Simulation summary

Calculations on the compound AuIn2 (C1) with indium richness equal to 1 with VASP (PBEsol) yield a proportion of {100} facets of 2.09 %, a mean work function of 4.17 eV, a spread of the work function Φ of 8 meV and an averaged surface stress of 0.143 N/m.